Calculated properties

The etch step (*NH)(*O)2SiF + HF(g) + NH3(g) → (*NH)(*O)SiF2 + *OH + NH3(g) (HF breaking the Si-O back bond, with NH3 as the proton's relay; NH in place of one of the site's O neighbours) on single-silanol-terminated (101) surface of α-cristobalite SiO2 with a hydroxyl density of 4.9 nm⁻² (1.63 nm² cell) was studied in r²SCAN+rVV10 (remark: this method missed its lab check on barriers; a barrierless path may exist; the saddle may be that of another motion), where its transition-state energy relative to the separated reactants equals -0.43 eV and its reverse activation barrier measured from an intermediate state equals 0.15 eV.